Au-Cu compound AuCu4 in Immm, neutral V_{Cu} (next to 1 Au and 11 Cu), Cu-rich environment, 35 atoms per supercell
functional: r2SCAN
formation energy: 1.2 eV